Computed values

Pd5TiP [P4/mmm] / r2SCAN / lowest optical phonon at the zone centre (negative if imaginary): 96.37 cm⁻¹
CuAu2BiIn [P3m1] / HSE06 (remark: without LO-TO splitting) / top optical phonon: 146 cm⁻¹
Tl3CO3F [P63/m] / r2SCAN / energy of formation: -1.40 eV per atom
AlP [P42/mnm], biaxially strained by +1.5% in the (100) plane / SevenNet-0 (machine-learned potential) / volume: 21.5 Å³ per atom
InCuGeS4 [I-4], biaxially strained by +3% in the (100) plane / DD-RSH-CAM / calculated band gap: 2.74 eV
SnAu2MgBa [F222] / SG4 / volume: 24.8 Å³ per atom
MgCdZnSe3 [P1] / r2SCAN / mean distance from Cd to its 4 nearest neighbours: 2.651 Å
SnCu2SiO6 [Pmm2], [100], [010] shear strain component = +2.25% / PET-OMat-S (machine-learned potential) (remark: not the ground state) / lowest optical phonon at the zone centre (negative if imaginary): 25.08 cm⁻¹
GaNi2La [R-3m] / vdW-DF2 / density of states within about 0.2 eV of the Fermi level: 0.698 states/eV per atom / mean Fermi velocity: 4.180 10⁵ m/s
cotunnite-type ZrO2 [Pnma] / r2SCAN / mean electronic relative permittivity: 5.763 / long-wavelength refractive index (mean over directions): 2.401 [measured: ZrO2 (phase not stated): electronic permittivity 4.8 (refractive index squared), refractive index 2.2 (average index)]
InMoCa2N [P4/mmm] / HSE06 / lowest optical phonon at the zone centre (negative if imaginary): 32.83 cm⁻¹
Mo3HfSSe5Te2 [Pm] / HISS / calculated band gap: 0.00 eV
Al2Se5 [I4/m], uniaxial strain ∥ [100]: -2% / PBEsol / volume: 23.2 Å³ per atom
NbSi3CGe3 [R3m] / PET-OMat-S (machine-learned potential) / bulk modulus: 90 GPa
AgPt2Hf [I4/mmm] / HSE06 / lowest optical phonon at the zone centre (negative if imaginary): 115.6 cm⁻¹
AlCuSTe [Cc], biaxially strained by +1% in the (001) plane / GW (G₀W₀@r2SCAN) / calculated smallest direct gap: 2.147 eV
Hg4S3Te [P-4m2] / PBEsol / calculated band gap: 0.00 eV
InAgRb2Br4 [P2/m] / MACE-MPA-0 (machine-learned potential) / shear modulus (Hill average): 5.74 GPa / Young's modulus (Hill average): 14.78 GPa / Poisson's ratio (Hill average): 0.289 / longitudinal speed of sound in a polycrystal: 2.232 km/s / transverse speed of sound in a polycrystal: 1.216 km/s / elastic Debye temperature: 120.0 K
GaHg2CuSe4 [I-4], [110], [001] shear strain component = +0.75% / SevenNet-0 (machine-learned potential) (remark: without LO-TO splitting) / top optical phonon: 216 cm⁻¹
Al6P5As [C222], uniaxial strain ∥ [010]: +2.4% / DD-r2SCANH / calculated band gap: 2.31 eV
InGaAl2Sb4 [Cm] / LDA (remark: doubtful: it includes the strain energy of another functional's geometry) / energy of formation: -0.12 eV per atom
GaAl5Cu2La2 [Amm2] / HSE06 / energy of formation: -0.57 eV per atom
Y4Se3S3 [Pmc21], in the unit cell of La4Se3S3 / LAK (remark: doubtful: a control may not isolate what it is meant to, or may not be quite as described) / calculated band gap: 1.68 eV
CuAuBa2 [Fm-3m] / PBEsol / density of states within about 0.2 eV of the Fermi level: 0.909 states/eV per atom / shear modulus (Hill average): 14.81 GPa / Young's modulus (Hill average): 38.78 GPa / elastic constant C11: 53.95 GPa / elastic constant C12: 23.78 GPa / elastic constant C44: 14.64 GPa